{"compound": "alpha-gallium(III) nitride", "system": "(As_N–H_i) defect complex, charge 0, spin 1/2, about Cs symmetry, nucleus: N with 4 Ga at 1.93 to 1.95 Å, 4.75 Å from the atom with the most spin, mean of 2 alike", "method": "r²SCAN on HSE06 geometries", "remark": "this charge is never the stable one; in a test radical the isotropic part was over 25% off the all-electron value", "¹⁴N isotropic hyperfine coupling constant [MHz]": 6.62, "nitrogen-14 anisotropic hyperfine parameter (A∥ − a)/2 [MHz]": 0.45}
{"compound": "wurtzite aluminum nitride", "space_group": "P63mc", "system": "(Hf_Al–Zr_Al) defect complex, charge 0, spin 1, about Cs symmetry, nucleus: N with 3 Al at 1.89 to 1.90 Å, 1 Hf at 2.10 Å and 1 Zr at 2.79 Å, 2.79 Å from the atom with the most spin", "method": "DD-PBE0 on HSE06 geometries", "remark": "the ground state is unsure", "¹⁴N isotropic hyperfine coupling constant [MHz]": 0.50, "nitrogen-14 anisotropic hyperfine parameter (A∥ − a)/2 [MHz]": -0.69, "¹⁴N nuclear quadrupole coupling constant [MHz]": -1.09, "spin-up minus spin-down electron count in the atom's Voronoi cell [electrons]": 0.086}